Within r2SCAN+U, the nickel iron fluoride NiFeF<sub>6</sub> [C2/c, No. 15] is found to have a largest atomic moment of 4.01 μB, a magnetisation of 0.00 T and a lead of parallel spins over the best other order of -26.2 meV per magnetic atom.
TiNiCsOF<sub>5</sub> [Imma, No. 74] was studied in r2SCAN+U, where its density equals 4.24 g/cm³ and its energy above competing phases equals 20 meV/atom.
Within r2SCAN+U, Rb2FeI3Br [P2] is found to have a density of 3.09 g/cm³ and an energy above competing phases of 31 meV/atom.
AgPdMoCl6 [P21212] was studied in r2SCAN+U+rVV10, where its net magnetic moment equals 0.00 μB per atom.
Within PBEsol, sodium pyrosilicate (Na<sub>6</sub>Si<sub>2</sub>O<sub>7</sub>) [R-3, No. 148] is found to have a volume of 12.2 Å³ per atom.
the sodium aluminum vanadium oxide NaAlVO<sub>4</sub> [Cmc2<sub>1</sub>, No. 36] was studied in r2SCAN, where its density equals 4.15 g/cm³, its energy above competing phases equals 78 meV/atom and its cohesive energy equals 5.66 eV/atom.
the potassium gallium fluoride KGa<sub>2</sub>F<sub>7</sub> [I4/mmm, No. 139] was studied in r2SCAN, where its formation energy equals -2.83 eV per atom.
Mn<sub>4</sub>La<sub>5</sub>Si<sub>4</sub>H<sub>6</sub> [I4/mmm, No. 139] was studied in r2SCAN, where its density equals 5.30 g/cm³, its energy above competing phases equals 3 meV/atom, its cohesive energy equals 4.14 eV/atom and its states at Fermi level equals 0.21 per eV per atom.
Within r2SCAN+rVV10, SrBiO2Cl [I41/amd] is found to have a net magnetic moment of 0.00 μB per atom.
Within r2SCAN, the niobium vanadium oxide NbVO<sub>2</sub> [R-3m, No. 166] (non-spin-polarized) is found to have a calculated band gap of 0.00 eV.
Within r2SCAN+U, the lithium nickel aluminum oxide Li<sub>2</sub>NiAlO<sub>4</sub> [Imma, No. 74] is found to have a volume of 8.1 Å³ per atom.
Within r2SCAN, CdPd2F6 [P21/c] is found to have a density of 5.61 g/cm³, an energy above competing phases of 20 meV/atom and a cohesive energy of 3.37 eV/atom.
the cesium lead lutetium fluoride CsPbLuF<sub>6</sub> [C2/c, No. 15] was studied in PBE, where its calculated band gap equals 5.21 eV.
the nickel vanadium selenide NiVSe [Pnma, No. 62] was studied in PBE, where its formation energy equals -0.14 eV per atom.
the thallium nickel selenide TlNi<sub>2</sub>Se<sub>2</sub> [I4/mmm, No. 139] (non-spin-polarized) was studied in r2SCAN+rVV10, where its formation energy equals -0.29 eV per atom.
the calcium copper zinc antimonide Ca<sub>2</sub>CuZn<sub>2</sub>Sb<sub>3</sub> [P6<sub>3</sub>/mmc, No. 194] was studied in HSE06, where its calculated band gap equals 0.24 eV.